DFT results

Task: estimate the HSE06@PBE result for a sheet of Al2SeS (+2% biaxial strain in its plane).
Answer: theoretical direct gap Eg,dir 3.409 eV

Task: estimate the r²SCAN result for Ba2LaNbO6 (C2/m) (-1.6% biaxial strain in the (010) plane).
Answer: d_max from La to its first coordination shell 2.385 angstrom and out-of-plane strain normal to (010) 1.440 %

Q: What does PBE give for Sn3Ti3S2O2 (C2) (on the lattice of Ti3Ge3S2O2)?
A: The D(E) averaged from about 0.2 eV below to about 0.2 eV above EF is 0.708 states/eV per atom.

Q: What does LDA give for PdIn3 (P63/mmc) (remark: doubtful: it includes the strain energy of another functional's geometry)?
A: The ΔHf is -0.08 eV/atom.

Q: What does MACE-MPA-0 (machine-learned potential) give for SbPbBiO6 (P312)?
A: The incompressibility is 80 GPa.

Task: estimate the PBEsol result for LiKH2S2 (P-4m2) (at 12 GPa).
Answer: ΔV/V -31.07 %

Task: estimate the r²SCAN result for Ga2NP (P-3m1).
Answer: D(E) averaged from about 0.2 eV below to about 0.2 eV above EF 0.314 states/eV per atom and mean Fermi velocity ⟨vF⟩ 9.315 10⁵ m/s

Task: estimate the PBE result for Ti2N2O (Cmc2_1).
Answer: volume per atom 16.7 Å³ per atom

Task: estimate the r²SCAN result for Mo2WN3 (P-6m2) (-1% biaxial strain in the (11-20) plane).
Answer: out-of-plane strain normal to (11-20) 0.752 %

Experiment gives InSe (phase not stated) a density of 5.55 g/cm³.
Q: What does PBE give for rock salt InSe (Fm-3m)?
A: The density ρ is 6.189 g/cm³, the average nearest-neighbor distance is 2.962 angstrom, the lattice parameter a is 5.925 angstrom and the mean distance d_avg of the 6 nearest atoms from the Se site is 2.962 angstrom.

Task: estimate the r²SCAN result for Mg3HgS2Se2 (P3m1).
Answer: volume per atom 25.4 Å³ per atom

Q: What does WC give for BiSi3 (Im-3m)?
A: The theoretical band-gap energy is 0.00 eV.

Experimentally, unstrained ZnO (wurtzite, P63mc) has a hole mass of 0.59 m_e (single value).
Q: What does LDA give for B3 ZnO (+3.6% shear strain between [001] and [110])?
A: The directionally averaged hole effective mass (harmonic mean) is 0.389 m₀, the strain energy per atom is 3.017 meV per atom and the shear component of the stress tensor is 2.326 GPa.

Task: estimate the PBEsol result for lanarkite-type MoPb2O5 (+3% uniaxial strain along [100], other dimensions held).
Answer: average nearest-neighbor distance 1.972 angstrom, minimum first-shell coordination distance d_min of O 1.766 angstrom and d_max from O to its first coordination shell 2.310 angstrom

Q: What does r²SCAN give for TaCs2Cl6 (Fm-3m)?
A: The Poisson's ratio from the Hill-averaged bulk and shear moduli is 0.281, the vL (polycrystal) is 2.317 km s⁻¹, the aggregate shear-wave velocity VS is 1.278 km s⁻¹ and the elastic Debye temperature θD is 135.1 K.

Q: What does PET-OMAD-S+D3(BJ) (machine-learned potential) give for layered hexagonal ScN?
A: The lowest Γ-point phonon frequency excluding acoustic modes (imaginary reported as negative) is 279.9 1/cm.